{"formula": "RhAu3Cl6", "sg": "R-3", "xc": "DFT-r2SCAN", "volumetric mass density [g/cm³]": 6.37, "energy relative to competing phases [meV atom⁻¹]": -4, "atomisation energy per atom [eV per atom]": 2.90}
{"formula": "1T-PdTe2", "xc": "vdW-DF-cx", "volumetric mass density [g/cm³]": 8.29, "energy relative to competing phases [meV atom⁻¹]": -45, "N(E_F) [per eV per atom]": 0.50, "experiment": "density 8.3 g/cm³ (Cd(OH)2 (C6) type, single crystal, X-ray density)"}
{"formula": "Sn2Pt2Ac", "sg": "C2/m", "case": "no spin", "xc": "DFT-r2SCAN", "volumetric mass density [g/cm³]": 11.99, "atomisation energy per atom [eV per atom]": 5.23, "N(E_F) [per eV per atom]": 0.502}
{"formula": "NbBaF6", "sg": "R-3m", "xc": "DFT-r2SCAN", "volumetric mass density [g/cm³]": 4.70, "energy relative to competing phases [meV atom⁻¹]": 45, "atomisation energy per atom [eV per atom]": 5.37}
{"formula": "Pa2CsAs3", "sg": "P-3m1", "xc": "DFT-PBE", "volumetric mass density [g/cm³]": 7.56, "energy relative to competing phases [meV atom⁻¹]": 17, "atomisation energy per atom [eV per atom]": 4.78, "N(E_F) [per eV per atom]": 1.11}
{"formula": "NbZr4Te4", "sg": "I4/m", "xc": "DFT-r2SCAN", "volumetric mass density [g/cm³]": 7.18, "energy relative to competing phases [meV atom⁻¹]": -2, "atomisation energy per atom [eV per atom]": 5.18, "N(E_F) [per eV per atom]": 0.46}
{"formula": "In2Rh", "sg": "Fddd", "xc": "DFT-PBEsol", "volumetric mass density [g/cm³]": 9.50, "N(E_F) [per eV per atom]": 0.51}
{"formula": "Sn2Nb4TiSi", "sg": "I4/mcm", "xc": "DFT-r2SCAN", "volumetric mass density [g/cm³]": 7.95, "energy relative to competing phases [meV atom⁻¹]": -11, "atomisation energy per atom [eV per atom]": 5.65, "N(E_F) [per eV per atom]": 0.50}
{"formula": "Al3Ni5Si7", "sg": "Cmmm", "xc": "DFT-r2SCAN", "volumetric mass density [g/cm³]": 4.76, "energy relative to competing phases [meV atom⁻¹]": 38, "atomisation energy per atom [eV per atom]": 4.90, "N(E_F) [per eV per atom]": 0.15}
{"formula": "HfTlSe2", "sg": "P3m1", "xc": "r2SCAN+rVV10", "volumetric mass density [g/cm³]": 8.31, "energy relative to competing phases [meV atom⁻¹]": 41, "atomisation energy per atom [eV per atom]": 4.73, "N(E_F) [per eV per atom]": 0.49}
{"formula": "KMgPO4·6H2O", "sg": "Pmn21", "xc": "DFT-r2SCAN", "volumetric mass density [g/cm³]": 1.91, "energy relative to competing phases [meV atom⁻¹]": -6, "atomisation energy per atom [eV per atom]": 4.02}
{"formula": "AcThN2", "sg": "R-3m", "xc": "DFT-PBE", "volumetric mass density [g/cm³]": 10.63, "energy relative to competing phases [meV atom⁻¹]": -42, "atomisation energy per atom [eV per atom]": 6.48, "N(E_F) [per eV per atom]": 0.34}
{"formula": "NbSiAs2Te", "sg": "P3m1", "xc": "r2SCAN+rVV10", "volumetric mass density [g/cm³]": 5.60, "energy relative to competing phases [meV atom⁻¹]": 96, "atomisation energy per atom [eV per atom]": 4.36, "N(E_F) [per eV per atom]": 0.23}
{"formula": "Cu3La2As3", "sg": "P6_322", "xc": "DFT-r2SCAN", "volumetric mass density [g/cm³]": 6.22, "energy relative to competing phases [meV atom⁻¹]": 181, "atomisation energy per atom [eV per atom]": 4.30}
{"formula": "Ra2CaF6", "sg": "P-3", "xc": "r2SCAN+rVV10", "volumetric mass density [g/cm³]": 6.54, "energy relative to competing phases [meV atom⁻¹]": 18, "atomisation energy per atom [eV per atom]": 5.36}
{"formula": "Ca2P2Se6", "sg": "P2_1/c", "xc": "r2SCAN+rVV10", "volumetric mass density [g/cm³]": 4.02, "atomisation energy per atom [eV per atom]": 3.80}
{"formula": "CuLaAs2", "sg": "P4/nmm", "xc": "DFT-PBEsol", "volumetric mass density [g/cm³]": 7.27, "N(E_F) [per eV per atom]": 0.22}
{"formula": "SnZn2PbO6", "sg": "R-3", "xc": "r2SCAN+rVV10", "volumetric mass density [g/cm³]": 7.84, "atomisation energy per atom [eV per atom]": 4.22}
{"formula": "EuSe2", "sg": "P4/nmm", "xc": "DFT-r2SCAN", "volumetric mass density [g/cm³]": 6.98, "energy relative to competing phases [meV atom⁻¹]": 29, "atomisation energy per atom [eV per atom]": 3.99, "N(E_F) [per eV per atom]": 1.25}
{"formula": "Rb3MoO5H", "sg": "C2", "xc": "DFT-r2SCAN", "volumetric mass density [g/cm³]": 3.82, "atomisation energy per atom [eV per atom]": 4.44}
{"formula": "RhLaGe", "sg": "P2_1/c", "xc": "DFT-r2SCAN", "volumetric mass density [g/cm³]": 7.95, "energy relative to competing phases [meV atom⁻¹]": -1, "atomisation energy per atom [eV per atom]": 5.40, "N(E_F) [per eV per atom]": 0.27}
{"formula": "BeTaB4", "sg": "P6/mmm", "xc": "DFT-PBE", "volumetric mass density [g/cm³]": 7.72, "energy relative to competing phases [meV atom⁻¹]": 102, "atomisation energy per atom [eV per atom]": 6.38, "N(E_F) [per eV per atom]": 0.26}
{"formula": "AgSbF8", "sg": "P-1", "xc": "r2SCAN+rVV10", "volumetric mass density [g/cm³]": 4.89, "energy relative to competing phases [meV atom⁻¹]": 14, "atomisation energy per atom [eV per atom]": 3.23}
{"formula": "Al2Sc2ZnO7", "sg": "R3m", "xc": "DFT-r2SCAN", "volumetric mass density [g/cm³]": 4.18, "atomisation energy per atom [eV per atom]": 6.25}